[MEAM (force field)] rock-salt CNb (Fm-3m), +0.75% biaxial strain parallel to (001): lowest q = 0 optical phonon frequency ν_opt (minus sign if imaginary) = 519.1 cm-1